{"compound": "amorphous Ga-Zn mixed oxide with a molar Ga-to-Zn ratio of 1:2", "system": "Ga atom (bonded to 4 O at 1.78 to 1.89 Å), melt-quench model no. 5, without defects", "method": "LAK on r²SCAN geometries", "remark": "such values missed their lab check; a learned potential made the glass", "gallium-71 quadrupolar coupling C_Q [MHz]": 25.7}
{"compound": "InGaZnO4 in the amorphous state", "system": "Ga atom (bonded to 4 O; 3.88 Å from the defect) at an O vacancy with one H 3.5 Å away (charge -1; as H on metal; the missing O was bonded to 3 In and 1 Zn; the metals nearest to the vacant site are Zn at 1.5 Å, Zn at 1.7 Å, Zn at 1.8 Å, Zn at 2.4 Å and Zn at 3.2 Å)", "method": "r2SCAN", "remark": "such values missed their lab check; a learned potential made the glass; metals trap two of the electrons, and in HSE06 such forms are almost never as stable as charge +1; includes a lasting rearrangement of the glass", "gallium-71 quadrupolar coupling C_Q [MHz]": -9.4, "ηQ": 0.43}
{"compound": "amorphous Ga-Zn oxide (Ga:Zn = 2:1)", "system": "Ga atom (neighbours O at 1.88, 1.90, 1.98 and 2.01 Å; H at 1.65 Å; nearest metal Ga at 2.95 Å; 1.65 Å from the defect) at an O vacancy holding two H (charge +2; as one H on metal and a hydroxyl; the missing O was bonded to 2 Ga and 1 Zn; nearest metals Zn at 1.7 Å, Ga at 1.8 Å, Ga at 3.1 Å, Ga at 3.3 Å and Ga at 3.3 Å)", "method": "HSE06 on r²SCAN geometries", "remark": "such values missed their lab check; a learned potential made the glass; includes a lasting rearrangement of the glass", "gallium-71 quadrupolar coupling C_Q [MHz]": -11.8, "ηQ": 0.52}
{"compound": "amorphous Ga-Zn mixed oxide with a molar Ga-to-Zn ratio of 5:1", "system": "Ga atom (bonded to 5 O at 1.90 to 1.96 Å) (the lower in coupling of 2 such), melt-quench model no. 4, without defects", "method": "LAK on r²SCAN geometries", "remark": "such values missed their lab check; a learned potential made the glass", "gallium-71 quadrupolar coupling C_Q [MHz]": 5.2}
{"compound": "amorphous In-Ga oxide (In:Ga = 1:5)", "system": "Ga atom (bonded to 4 O at 1.79 to 1.93 Å), defect-free, quenched sample 5", "method": "LAK on r²SCAN geometries", "remark": "such values missed their lab check; a learned potential made the glass", "gallium-71 quadrupolar coupling C_Q [MHz]": -27.1}
{"compound": "amorphous In-Ga mixed oxide with a molar In-to-Ga ratio of 2:1", "system": "Ga atom (bonded to 5 O at 1.87 to 2.04 Å), melt-quench model no. 6, without defects", "method": "r²SCAN with semicore states", "remark": "such values missed their lab check; a learned potential made the glass", "gallium-71 quadrupolar coupling C_Q [MHz]": 10.0}
{"compound": "Ga2O3 in the amorphous state", "system": "Ga atom (bonded to 4 O; 3.53 Å from the defect) at an O vacancy (charge +2; the missing O was bonded to 3 Ga; nearest metals Ga at 1.6 Å, Ga at 2.1 Å, Ga at 2.2 Å, Ga at 3.1 Å and Ga at 3.3 Å)", "method": "r2SCAN", "remark": "such values missed their lab check; a learned potential made the glass; includes a lasting rearrangement of the glass", "gallium-71 quadrupolar coupling C_Q [MHz]": -7.7, "ηQ": 0.59}
{"compound": "amorphous In-Ga mixed oxide with a molar In-to-Ga ratio of 1:2", "system": "Ga atom (with a share of the trapped electrons; neighbours O at 1.88, 1.99, 2.03 and 2.08 Å; nearest metal In at 2.74 Å; 1.72 Å from the defect) at an O vacancy (charge 0; the missing O was bonded to 1 In and 2 Ga; nearest metals In at 1.6 Å, Ga at 1.7 Å, Ga at 2.4 Å, Ga at 3.2 Å and Ga at 3.7 Å)", "method": "HSE06 on r²SCAN geometries", "remark": "such values missed their lab check; a learned potential made the glass", "gallium-71 quadrupolar coupling C_Q [MHz]": -14.9, "ηQ": 0.68}
{"compound": "amorphous mixed oxide of indium, gallium and zinc in the atomic proportions 1:4:1", "system": "Ga atom (bonded to 4 O at 1.81 to 1.89 Å) (the 4th highest in coupling of 4 such), melt-quench model no. 3, without defects", "method": "LAK on r²SCAN geometries", "remark": "such values missed their lab check; a learned potential made the glass; the sign means little, as η is near 1", "gallium-71 quadrupolar coupling C_Q [MHz]": -16.6}
{"compound": "amorphous In-Ga-Zn oxide (In:Ga:Zn = 4:1:1)", "system": "Ga atom (bonded to 4 O at 1.82 to 1.88 Å), defect-free, quenched sample 7", "method": "LAK on r²SCAN geometries", "remark": "such values missed their lab check; a learned potential made the glass", "gallium-71 quadrupolar coupling C_Q [MHz]": 11.5}
{"compound": "amorphous In-Ga mixed oxide with a molar In-to-Ga ratio of 1:1", "system": "Ga atom (bonded to 4 O and 1 H; to 4 O without the defect; 1.71 Å from the defect) at an O vacancy holding one H (charge +1; as H on metal; the missing O was bonded to 3 Ga; nearest metals Ga at 1.7 Å, Ga at 2.0 Å, Ga at 2.3 Å, Ga at 3.3 Å and In at 3.5 Å)", "method": "LAK on r²SCAN geometries", "remark": "such values missed their lab check; a learned potential made the glass", "gallium-71 quadrupolar coupling C_Q [MHz]": -21.4}
{"compound": "amorphous mixed oxide of indium, gallium and zinc in the atomic proportions 2:3:1", "system": "Ga atom (bonded to 4 O; 3.99 Å from the defect) at interstitial H (charge +1; as a hydroxyl; nearest metals Zn at 2.3 Å, Zn at 2.4 Å, Ga at 2.4 Å, Ga at 2.5 Å and In at 3.0 Å)", "method": "r2SCAN", "remark": "such values missed their lab check; a learned potential made the glass", "gallium-71 quadrupolar coupling C_Q [MHz]": -11.9, "ηQ": 0.69}
{"compound": "amorphous mixed oxide of indium, gallium and zinc in the atomic proportions 1:2:1", "system": "Ga atom (bonded to 5 O; to 4 O without the defect; 3.02 Å from the defect) at an O vacancy with one H 3.9 Å away (charge -1; as H on metal; the missing O was bonded to 1 In and 2 Ga; the metals nearest to the vacant site are In at 1.4 Å, Ga at 1.7 Å, Zn at 2.2 Å, Ga at 2.8 Å and Zn at 3.6 Å)", "method": "HSE06 on r²SCAN geometries", "remark": "such values missed their lab check; a learned potential made the glass; metals trap two of the electrons, and in HSE06 such forms are almost never as stable as charge +1", "gallium-71 quadrupolar coupling C_Q [MHz]": -13.1}
{"compound": "amorphous Ga-Zn mixed oxide with a molar Ga-to-Zn ratio of 1:1", "system": "Ga atom (bonded to 4 O; 3.53 Å from the defect) at an O vacancy with one H 2.2 Å away (charge -1; as H on metal; the missing O was bonded to 1 Ga and 3 Zn; the metals nearest to the vacant site are Zn at 1.5 Å, Zn at 1.9 Å, Zn at 2.1 Å, Ga at 2.3 Å and Ga at 3.4 Å)", "method": "r2SCAN", "remark": "such values missed their lab check; a learned potential made the glass; the structure isn't a minimum in HSE06; metals trap two of the electrons", "gallium-71 quadrupolar coupling C_Q [MHz]": 10.5, "ηQ": 0.86}
{"compound": "amorphous mixed oxide of indium, gallium and zinc in the atomic proportions 3:2:1", "system": "Ga atom (bonded to 4 O; 3.72 Å from the defect) at an O vacancy (charge 0; the missing O was bonded to 2 In and 1 Ga; nearest metals In at 1.5 Å, In at 1.8 Å, Ga at 2.2 Å, In at 3.6 Å and Ga at 3.7 Å)", "method": "r2SCAN", "remark": "such values missed their lab check; a learned potential made the glass; the structure isn't a minimum in HSE06", "gallium-71 quadrupolar coupling C_Q [MHz]": -7.7, "ηQ": 0.89}